First-principles data

Task: estimate the r²SCAN result for rutile SnO$_2$ (+1.5% isotropic strain within the (100) plane).
Answer: elastic strain energy 4.630 meV per atom and ⟨σ$_∥$⟩ (tension positive) 4.208 GPa

Task: estimate the GGA-PBEsol result for Ag2 Ca1 S4 (I4$_1$/a, no. 88) (remark: doubtful: the gap is so narrow that the bands may be crossed or inverted).
Answer: calculated electronic band gap 0.04 eV

Q: What does r²SCAN give for stannite Cu2HgSiTe4 (I-42m) (remark: without LO-TO splitting)?
A: The ω$_{max}$(Γ) is 350 cm^-1.

Q: What does GGA-PBEsol give for Se1 Te5 Zn6 (Pmm2, no. 25)?
A: The volume is 26.9 A^3/atom.

Task: estimate the r²SCAN result for Mg3TaN3 (Cmcm) (-2% biaxial strain in the (100) plane).
Answer: lowest zone-center optical phonon frequency (negative if imaginary) 14.69 cm^-1

Q: What does PET-OMAD-S (machine-learned potential) give for HgAl2Se2 (R-3m) (remark: doubtful: it relaxed to a cell whose proportions differ from the given one's by over 8%)?
A: The shear modulus (VRH average) is 10.84 GPa, the Young's modulus E in the Hill approximation is 27.72 GPa, the C$_{11}$ is 59.96 GPa, the C$_{12}$ is 18.55 GPa, the C$_{13}$ is 6.69 GPa and the C$_{33}$ is 25.36 GPa.

Task: estimate the r2SCAN+D3(BJ) result for Sn2TiSe4Te2 (C2/m) (remark: without LO-TO splitting).
Answer: ω$_{max}$(Γ) 253 cm^-1

Task: estimate the PET-MAD-S 1.6 (machine-learned potential) result for Hg1 Si1 Sr1 (P6$_3$/mmc, no. 194) (uniaxial [0001] strain of +2.4%, laterally clamped) (remark: without LO-TO splitting).
Answer: ω$_{max}$(Γ) 239 cm^-1

Task: estimate the r²SCAN result for Al1 Ca1 Ga1 S2 Se2 (P2$_1$, no. 4) (+1.6% isotropic strain within the (010) plane).
Answer: lowest zone-center optical phonon frequency (negative if imaginary) 38.34 cm^-1, mean electronic dielectric constant ε$_∞$ 4.955 and direction-averaged n(0) 2.226

Task: estimate the PET-OMat-S (machine-learned potential) result for Ir1 Rh3 (Pm-3m, no. 221) (-3% [001] uniaxial strain).
Answer: elastic strain energy 13.05 meV per atom and uniaxial stress (+ tensile, − compressive) -9.915 GPa

Task: estimate the HSE result for C1 N2 Ta1 Ti2 (Cm, no. 8).
Answer: calculated electronic band gap 0.00 eV

Q: What does r2SCAN+rVV10 give for Hf1 Te2 (P6$_3$mc, no. 186) (using the TiTe$_2$ cell parameters)?
A: The density of states N(E) averaged over approximately E$_F$ ± 0.2 eV is 0.293 states/eV per atom.